| crystal | space group | case | theory | isotropic ⁹Be HFCC a_iso [MHz] | dipolar hyperfine coupling constant T of ⁹Be (A∥ = a_iso + 2T) [MHz] | ⁹Be quadrupole coupling constant [MHz] | spin-up minus spin-down electron count in the atom's Voronoi cell [electrons] |
|---|---|---|---|---|---|---|---|
| BN | F-43m, No. 216 | carbon incorporated on the nitrogen sublattice adjacent to beryllium incorporated on the boron sublattice, charge -1, spin 1/2, about C3v symmetry, nucleus: Be with 3 N at 1.63 Å and 1 C at 1.82 Å, part of the defect, 1.82 Å from the atom with the most spin | r²SCAN on HSE06 geometries | -14.4 | -4.44 | 1.12 | 0.139 |